DFT results

formula, symmetry, case, functional, remark, V/N [Å³ per atom]
RhMn3Ag2, Amm2, -, PET-OMat-S (machine-learned potential), not the ground state, 16
Ti6Fe2Co3Ir, #107, -1.5% biaxial strain parallel to (110), MACE-MPA-0 (machine-learned potential), -, 13